Computed values

a mean-field microkinetic model on optB88-vdW//rev-vdW-DF2 (worse than guessing on published processes) predicts that thermal Mo ALD on Mo(110) with MoF$_5$ as precursor and AlH$_3$(N(CH$_3$)$_3$) as co-reactant (doses: 10 Pa for 2 s then 100 Pa for 10 s, with 5 s purges) (remark: this model missed its lab check; some by-products' volatility is assumed; saturation is unsure, as dense layers rebuild the surface; the cycles deposit an excess of the co-reactant's metal, off the film's composition, with solid C favoured; the co-reactant alone keeps depositing its own metal; the outcome rests on a by-product's vapour pressure, which is very unsure; the cycles swing, perhaps falsely, and their mean is taken) has a net Mo growth per cycle (300 °C) of 0.37 atoms/nm².